HgZn5Se2Te4 in P3m1 | PET-OMat-S (machine-learned potential) | lowest Γ-point phonon frequency excluding acoustic modes (imaginary reported as negative) 20.54 cm-1
Ga3NAs2 in I-4m2 | CHGNet 0.3.0 (machine-learned potential) | lowest Γ-point phonon frequency excluding acoustic modes (imaginary reported as negative) 41.23 cm-1
MgZn3Se4 in Cm | DFT (PBEsol) | lowest Γ-point phonon frequency excluding acoustic modes (imaginary reported as negative) 48.41 cm-1
RuCo3Cu2 in Pmmm | MACE-MPA-0 (machine-learned potential) | lowest Γ-point phonon frequency excluding acoustic modes (imaginary reported as negative) 78.35 cm-1
HfSi3C4 in P-4m2 | GFN1-xTB (tight binding) | lowest Γ-point phonon frequency excluding acoustic modes (imaginary reported as negative) 96.26 cm-1
FePtNi2 in F-43m | MACE-MPA-0 (machine-learned potential) | lowest Γ-point phonon frequency excluding acoustic modes (imaginary reported as negative) 127.5 cm-1
Hf3ZrO8 in P-43m | DFT (PBE) | lowest Γ-point phonon frequency excluding acoustic modes (imaginary reported as negative) -131.4 cm-1 | mean clamped-ion dielectric constant 5.238 | long-wavelength refractive index n∞ averaged over polarisation directions 2.289 | birefringence (ne − no) 0.000
Al2AsSb in R3m, +1% biaxial strain in the (11-20) plane | CHGNet 0.3.0 (machine-learned potential) | lowest Γ-point phonon frequency excluding acoustic modes (imaginary reported as negative) 43.58 cm-1
Mn2SeTe in P-4m2 | PET-OMat-S (machine-learned potential) (remark: not the ground state) | lowest Γ-point phonon frequency excluding acoustic modes (imaginary reported as negative) 52.95 cm-1
In3Al2As4P in R3m | MACE-MPA-0 (machine-learned potential) | lowest Γ-point phonon frequency excluding acoustic modes (imaginary reported as negative) 34.56 cm-1
TlNiSb2 in P-4m2 | vdW-DF-cx | lowest Γ-point phonon frequency excluding acoustic modes (imaginary reported as negative) 43.04 cm-1
PbGe15 in P3m1 | PET-OMat-S (machine-learned potential) | lowest Γ-point phonon frequency excluding acoustic modes (imaginary reported as negative) 23.73 cm-1
Cd2ZnI6 in P-3m1 | PET-OMAD-S+D3(BJ) (machine-learned potential) | lowest Γ-point phonon frequency excluding acoustic modes (imaginary reported as negative) 17.76 cm-1
Cr2GeO4F2 in Pnma | CHGNet 0.3.0 (machine-learned potential) (remark: not the ground state) | lowest Γ-point phonon frequency excluding acoustic modes (imaginary reported as negative) 81.02 cm-1
TlInS2-II in R-3m, +4.5% shear strain between [0001] and [11-20] | MACE-MPA-0 (machine-learned potential) | lowest Γ-point phonon frequency excluding acoustic modes (imaginary reported as negative) 19.40 cm-1
CdHgZnS3 in P3m1, -3.6% biaxial strain in the (0001) plane | Stillinger-Weber (force field) | lowest Γ-point phonon frequency excluding acoustic modes (imaginary reported as negative) 52.51 cm-1
lead monoxide (PbO), two-dimensional structure, +1% in-plane biaxial strain | AM05 | lowest Γ-point phonon frequency excluding acoustic modes (imaginary reported as negative) 77.25 cm-1
Hg2Zn2S3Se in P3m1 | PET-OMat-S (machine-learned potential) | lowest Γ-point phonon frequency excluding acoustic modes (imaginary reported as negative) 25.33 cm-1
Ga2Al2P3As in Amm2, shear strain of +3.6% between the [001] and [010] directions | DFT (PBEsol) | lowest Γ-point phonon frequency excluding acoustic modes (imaginary reported as negative) 65.96 cm-1
Hg7S6Se in Imm2 | PET-OMat-S (machine-learned potential) | lowest Γ-point phonon frequency excluding acoustic modes (imaginary reported as negative) 20.18 cm-1
Ba2PbHfO6 in Fm-3m, same cell size and shape as Ba2PbTiO6 | DFT (PBEsol) | lowest Γ-point phonon frequency excluding acoustic modes (imaginary reported as negative) -116.9 cm-1
InGa5As5Sb in P3m1 | GFN1-xTB (tight binding) | lowest Γ-point phonon frequency excluding acoustic modes (imaginary reported as negative) 23.46 cm-1
NaHP2O6 in R32 | MACE-MPA-0 (machine-learned potential) | lowest Γ-point phonon frequency excluding acoustic modes (imaginary reported as negative) -1101 cm-1
AgAl3 in P4/mmm | DFT (PBE) | lowest Γ-point phonon frequency excluding acoustic modes (imaginary reported as negative) 65.48 cm-1